Fe3PtPd3Ni5 (Pm) / MGGAC / density of states within about 0.4 eV of the Fermi level: 0.635 states/eV per atom / spin polarisation near the Fermi level: -56.75 % / largest spin moment on one atom: 3.424 μB
MnPd10 (#12) / r²SCAN / density of states within about 0.4 eV of the Fermi level: 1.097 states/eV per atom / spin polarisation near the Fermi level: -22.61 % / largest spin moment on one atom: 4.261 μB
SrCuAl2 (#166), point defect Eu_Sr, 1-in-8 replacement / PBEsol+U / density of states within about 0.4 eV of the Fermi level: 0.585 states/eV per atom / spin polarisation near the Fermi level: -0.70 % / net spin moment of the cell: 8.188 μB / largest spin moment on one atom: 6.767 μB
HfTiAl4 (F-43m), neutral Ti vacancy, 48-atom cell / HSE / density of states within about 0.4 eV of the Fermi level: 0.278 states/eV per atom
W3ReSSe7 (#1), W-site vanadium (next to 2 S and 4 Se), 1-in-6 replacement / HSE06+D3(BJ) / density of states within about 0.4 eV of the Fermi level: 0.180 states/eV per atom
Ba2Pt4NiGe3 (#115), point defect V_Pt (q = 0) (site 1 of 3), supercell size: 30 atoms / DFT-LDA / density of states within about 0.4 eV of the Fermi level: 0.793 states/eV per atom
WTi3Mo2C6 (#12), point defect V_C (q = 0) (next to 2 Mo, 3 Ti and 1 W), supercell size: 36 atoms / r²SCAN / density of states within about 0.4 eV of the Fermi level: 0.339 states/eV per atom
NbVGe2Sb2 (P4mm), neutral V-on-Nb antisite, 24-atom cell / HISS+SOC / density of states within about 0.4 eV of the Fermi level: 0.165 states/eV per atom
La2Ni3P4 (P-4m2), Co substituting for Ni (site 3 of 3), 1 in 12 / DFT-LDA / density of states within about 0.4 eV of the Fermi level: 0.455 states/eV per atom
Sc4ZrRh5 (#123), point defect Ta_Zr, 1-in-4 replacement / vdW-DF3-opt1 / density of states within about 0.4 eV of the Fermi level: 0.618 states/eV per atom
InAl3N3As (Pm), Te substituting for As, 1 in 4 / r2SCAN+SOC / density of states within about 0.4 eV of the Fermi level: 0.091 states/eV per atom
WAlC2 (#156), point defect N_C (next to 1 Al and 3 W), 1-in-18 replacement / r2SCAN+rVV10 / density of states within about 0.4 eV of the Fermi level: 0.346 states/eV per atom
Ca3PtPd2Ni6 (C2/m) / GGA-PBEsol (remark: doubtful: it relaxed to a cell whose proportions differ from the given one's by over 8%) / density of states within about 0.4 eV of the Fermi level: 0.971 states/eV per atom / spin polarisation near the Fermi level: -13.55 % / largest spin moment on one atom: 0.207 μB
Mg7Sb (P-6m2), In substituting for Mg (site 2 of 3), 1 in 42 / rSCAN / density of states within about 0.4 eV of the Fermi level: 0.347 states/eV per atom
SrPdSn (#189) / mBEEF / density of states within about 0.4 eV of the Fermi level: 0.441 states/eV per atom
In3Te4 (#215) / N12 / density of states within about 0.4 eV of the Fermi level: 0.535 states/eV per atom